formula, symmetry, case, theory, result
FeCoB2, I-4m2, "(100) face, 7.3 Å thin film", GGA-PBEsol, mean distance to the closest neighbouring atom 1.921 Å; slab thickness d between the centres of the outermost atoms 5.742 Å; minimum atomic pair distance r_min 1.758 Å
TaNb3S8, -, sheet, GGA-PBEsol, mean distance to the closest neighbouring atom 2.453 Å; height difference Δz between the highest and lowest atoms 3.182 Å; a-axis lattice constant 6.605 Å; average bond length from Ta to its 6 closest atoms 2.455 Å; average bond length from Nb to its 6 closest atoms 2.464 Å
TaN, P63/mmc, "(10-10) face, 7.5 Å thin film", GGA-PBEsol, mean distance to the closest neighbouring atom 2.156 Å; slab thickness d between the centres of the outermost atoms 6.239 Å; minimum atomic pair distance r_min 2.104 Å
Be3ZnO4, Amm2, "(010) face, 6.8 Å thin film", GGA-PBE, mean distance to the closest neighbouring atom 1.540 Å; slab thickness d between the centres of the outermost atoms 6.517 Å; minimum atomic pair distance r_min 1.443 Å
ZrN, P63/mmc, "(10-10) face, 5.5 Å thin film", GGA-PBEsol, mean distance to the closest neighbouring atom 2.187 Å; slab thickness d between the centres of the outermost atoms 3.924 Å; minimum atomic pair distance r_min 2.165 Å
FeGa, Pm-3m, "(110) surface, 10.2 Å film", r²SCAN, mean distance to the closest neighbouring atom 2.540 Å; slab thickness d between the centres of the outermost atoms 9.259 Å; minimum atomic pair distance r_min 2.471 Å
Al5P3As2, R3m, "(11-20) face, 4.0 Å thin film", GGA-PBE, mean distance to the closest neighbouring atom 2.339 Å; slab thickness d between the centres of the outermost atoms 2.608 Å; minimum atomic pair distance r_min 2.301 Å
body-centered cubic W, -, "(111) face, 7.4 Å thin film", GGA-PBE, mean distance to the closest neighbouring atom 2.608 Å; slab thickness d between the centres of the outermost atoms 5.932 Å; minimum atomic pair distance r_min 2.535 Å
Nb2AlN3, C2/m, "(100) face, 9.3 Å thin film", GGA-PBEsol, mean distance to the closest neighbouring atom 2.012 Å; slab thickness d between the centres of the outermost atoms 7.690 Å; minimum atomic pair distance r_min 1.931 Å
PtAl, -, "(001)-oriented film, thickness ~7 Å, Ga replacing the outermost Al atoms", GGA-PBEsol, mean distance to the closest neighbouring atom 2.525 Å; height difference Δz between the highest and lowest atoms 5.705 Å; nearest-neighbor distance between a substituted site and the rest of the film 2.555 Å
Ni2GeSi, P21/m, "(001) face, 5.7 Å thin film", GGA-PBEsol, mean distance to the closest neighbouring atom 2.278 Å; slab thickness d between the centres of the outermost atoms 4.425 Å; minimum atomic pair distance r_min 2.248 Å
PdF4, I41md, "(100) face, 13.2 Å thin film", GGA-PBEsol, mean distance to the closest neighbouring atom 1.896 Å; slab thickness d between the centres of the outermost atoms 12.79 Å; minimum atomic pair distance r_min 1.853 Å